r2SCAN+rVV10 predicts that La6S3Sb2Si (C2/m, no. 12) has a Sb 5s-band center vs. EF (occupied states) of -9.03 eV, a 5p-projected electron count per Sb site in the occupied bands of 3.6, a Sb 5p-band center vs. EF (occupied states) of -2.19 eV, a 3p-projected electron count per S site in the occupied bands of 4.6 and a S 3p-band center vs. EF (occupied states) of -4.27 eV. r²SCAN predicts that intermetallic ScNiGa2 (Cmcm, no. 63) has a ΔHf of -0.69 eV/atom. r²SCAN predicts that intermetallic MgPt2 (Cmcm, no. 63) has a free-carrier plasma energy without interband screening of 4.53 eV, a lowest of the three principal unscreened plasma energies of 3.84 eV, a lowest plasmon excitation energy of 20.50 eV, a localized surface plasmon resonance quality factor −ε1/ε2 at 633 nm of 0.21, a fraction of incident sunlight absorbed by an opaque specimen of 37 % and a visible light transmittance of a 10 nm film of 19 %. r²SCAN gives the barium silver zirconium fluoride BaAgZrF7 (Pnma, no. 62) an electron effective mass of 0.73 mₑ. r²SCAN gives intermetallic Sr2Zn4InAl3 (P-4m2, no. 115) a λ_dip (reflectance) of 690 nm and a dip reflectivity R_dip of 50 %. r²SCAN gives CaSc2O4 (calcium scandate) (Fd-3m, no. 227) a B/G of 2.80, a longitudinal wave speed cL of 7.88 km/s, a shear sound velocity of 3.87 km/s, a mean acoustic wave velocity of 4.35 km/s, a ΘD of 546 K and a minimum phonon thermal conductivity of 1.5 W m⁻¹ K⁻¹. r2SCAN+U+rVV10 predicts that the rubidium lithium iron chloride RbLiFe2Cl6 (P1, no. 1) has an average volume per atom of 25.6 Å³ per atom. r2SCAN+rVV10 gives ordered Ba0.25Sr0.75S (Cmmm, no. 65) a shortest Sr–S bond length of 3.00 Å and a shortest Ba–S bond length of 3.12 Å. HSE predicts that the copper ruthenium oxide Cu2RuO5 (P4mm, no. 99) has a magnitude of the largest Cu magnetic moment within atomic spheres of 0.71 Bohr magnetons. r²SCAN predicts that intermetallic Ba5Pt2Au2 (Cmce, no. 64) has a plasma frequency of 1.57 eV, a vF,rms of 2.73 ×10⁵ m/s, a ρ0λ product of 58.7 ×10⁻¹⁶ Ω m², a lowest free-carrier plasma energy of 1.34 eV, a largest principal plasma frequency of 1.69 eV and a ρλ along the most favorable axis of 52.3 ×10⁻¹⁶ Ω m². r²SCAN predicts that CaAu2Zn5 (Immm) has a N(EF) of 0.36 per eV per atom. r²SCAN gives the calcium gold germanide Ca3Au2Ge4 (C2/m, no. 12) a N(EF) including spin-orbit coupling of 0.40 per eV per atom.